CF3COOH/amorphous SiO2 adsorption system, dried surface with strained, exposed silicon and 1.4 free OH per nm², coverage 0.69 × 10¹⁴ cm⁻², molecular state by RPBE-D3//r2SCAN+rVV10 (remark: the same calculation in r2SCAN+rVV10 missed its lab check; one small patch, and a learned potential made the glass; the surface is metastable, as it has a lower form; at best metastable, as a reacted form is lower in r2SCAN+rVV10) → E_ads (negative for stable adsorption) -0.68 eV
EtSH adsorbed on Si(110), with one H on each top Si atom, coverage 0.80 per nm², intact by ωB97M-V//r2SCAN+rVV10 (remark: not checked against measurements) → E_ads (negative for stable adsorption) -0.34 eV